Computed values

Compound; Space group; System; Method; Net spin moment of the cell [μB]; Largest spin moment on one atom [μB]
La3InO6 (lanthanum indium oxide); Cmc21, No. 36; iron on the indium site, 1-in-4 replacement; r2SCAN; 5; 3.778